First-principles data

According to PBE, zinc-blende BP (F-43m) has a calculated energy band gap of 1.24 eV. In experiments on it, the band gap is 2.0 eV (adamantine, 300 K).

According to HSE06@PBE, Li2TaNbO6 (R-3) has a calculated energy band gap of 4.72 eV.

According to HSE06@PBE, AlIn2P3 (P3m1) (ε_biax = +1% in the (11-20) plane) has a calculated energy band gap of 1.60 eV.

According to PBE, Si3Sn2 (Cm) (ε_biax = +2% in the (001) plane) (remark: doubtful: the gap is so narrow that the bands may be crossed or inverted) has a calculated energy band gap of 0.14 eV.

At the HSE06@PBE level, HfO8Zr3 (Pmm2) (uniaxial strain ∥ [001]: +1.2%) shows a calculated energy band gap of 6.22 eV.

At the LDA level, Fe2NiRu (P4/mmm) shows a calculated energy band gap of 0.00 eV.

According to HSEsol, RbYOSe (Pmm2) has a calculated energy band gap of 1.59 eV.

According to r2SCAN, Cs2LiBiBr6 (P4/mmm) has a calculated energy band gap of 0.92 eV.

At the HSE06@PBE level, HfSi2N4 (Pm) (on the lattice of GeSi2N4) shows a calculated energy band gap of 3.41 eV.

According to PBE+SOC, CdMg (P3m1) (ε_biax = +3% in the (0001) plane) has a calculated energy band gap of 0.00 eV.

At the HSEsol level, a 2D sheet of GST-124 shows a calculated energy band gap of 0.58 eV.

According to GW (G0W0 from PBE), Ga3AlP4 (Cm) has a calculated energy band gap of 2.16 eV.

At the revPBE level, GeSi2O6 (C222) shows a calculated energy band gap of 4.36 eV.

At the HSE06 level, AlLa2O6Sc (C2/m) (ε_biax = +3% in the (100) plane) shows a calculated energy band gap of 5.12 eV.

At the HSE06+D3(BJ)-ATM level, S8TiZr3 (Amm2) shows a calculated energy band gap of 1.28 eV.

According to PBE, Pb2HfTiO6 (Fm-3m) has a calculated energy band gap of 2.41 eV.